Calculated properties

| formula | symmetry | method | electron effective mass [m_e] |
|---|---|---|---|
| CaB₂F₈ | C2/m, #12 | DFT-r2SCAN | 0.92 |
| Na2PtTe2 | Cmc21 | r²SCAN+SOC | 0.51 |
| NaBaSrO₆I | F4̄3m, #216 | HSEsol | 0.46 |
| MgAl2GeN4 | I-42m | r²SCAN-L | 0.32 |